Ru3RhAl4 (Im-3m, No. 229), Ni_Rh, 1 of 4 replaced by r2SCAN+rVV10 -> substitutional energy 0.75 eV
Zr2IrAuSn2 (R3m, No. 160), Ru_Ir, 1 of 4 replaced by optB88-vdW (remark: doubtful: it includes the strain energy of another functional's geometry) -> substitutional energy 1.34 eV
WSiC2 (P3m1, No. 156), N_C (next to 4 Si), 1 of 16 replaced by DFT (PBEsol) -> substitutional energy -1.65 eV
cubic ZrOS, Cl_S, 1 of 8 replaced by WC (remark: doubtful: it includes the strain energy of another functional's geometry) -> substitutional energy 0.63 eV
Ge2As2Te5 (P-3m1, No. 164), Bi_Ge, 1 of 8 replaced by RPBE (remark: doubtful: it includes the strain energy of another functional's geometry) -> substitutional energy 0.38 eV
HfZrSi2O8 (I-4m2, No. 119), Ga_Si (site 2 of 2), 1 of 6 replaced by SevenNet-l3i5 (machine-learned potential) -> substitutional energy 5.52 eV
Ge2Si (Pm), Ga substituting for Si (site 2 of 4), 1 in 8 by r2SCAN meta-GGA -> substitutional energy 0.25 eV
Sc5GaN6 (P-3m1, No. 164), Ti_Sc (site 3 of 3), 1 of 20 replaced by r2SCAN+D3(BJ) (remark: doubtful) -> substitutional energy 0.32 eV
Hf2Ti4C3N3 (C2, No. 5), S_N (site 2 of 3), 1 of 9 replaced by r2SCAN meta-GGA (remark: doubtful) -> substitutional energy 2.08 eV
Zr2TiGeO8 (Pmmm, No. 47), F_O (next to 2 Ge and 1 Zr), 1 of 24 replaced by SevenNet-0 (machine-learned potential) -> substitutional energy -0.78 eV
ScBiO2Te (I4mm, No. 107), Pb_Bi, 1 of 5 replaced by DFT (PBE) -> substitutional energy -0.19 eV
TaTiCN (P4/mmm, No. 123), Hf_Ti, 1 of 8 replaced by DFT (PBE) (remark: doubtful) -> substitutional energy 0.10 eV
Al4HfZrC5 (R3m, No. 160), N_C (site 4 of 5), 1 of 15 replaced by rev-vdW-DF2 (remark: doubtful: it includes the strain energy of another functional's geometry) -> substitutional energy -3.51 eV
GeSb2Te4, Ga_Ge in a sheet, 1 of 4 replaced by DFT-LDA (remark: doubtful: it includes the strain energy of another functional's geometry) -> substitutional energy -0.02 eV
Mg8SiGe3 (Pm-3m, No. 221), Bi_Mg, 1 of 16 replaced by SevenNet-0 (machine-learned potential) -> substitutional energy 1.20 eV
TaNbN (P3m1), C substituting for N, 1 in 9 by SCAN (remark: doubtful: it includes the strain energy of another functional's geometry) -> substitutional energy 0.60 eV